Calculated properties

According to r²SCAN+D3(BJ), C10H12Br2CuN4O2 (P-1) (at 2 GPa) (remark: without LO-TO splitting) has a highest optical phonon frequency at Γ of 3239 cm-1.

According to PET-OMAD-S+D3(BJ) (machine-learned potential), CH₃F₂NOS (P-1) (remark: without LO-TO splitting) has a highest optical phonon frequency at Γ of 3051 cm-1.